Computed values

Q: What does r²SCAN give for Zn3Ni2Ca (space group P6/mmm)?
A: The electrons per atom (filled shells, Ni 3d) is 9.1, the band centre from the Fermi level (filled shells, Ni 3d) is -1.81 eV, the electrons per atom (filled shells, Zn 3d) is 10 and the band centre from the Fermi level (filled shells, Zn 3d) is -7.50 eV.

Task: estimate the r2SCAN+rVV10 result for BiLa4NTe (space group Cmcm).
Answer: electrons per atom (filled shells, Te 5p) 4.3 and band centre from the Fermi level (filled shells, Te 5p) -4.00 eV